DFT results

Formula & Symmetry & Method & Average volume per atom [Å³/atom] \\
\hline
Cs2PbCdBr6 & P4/mmm & DFT-PBE & 39 \\
Zr$_2$GeSiO$_8$ & P2/m & DFT-PBEsol & 11 \\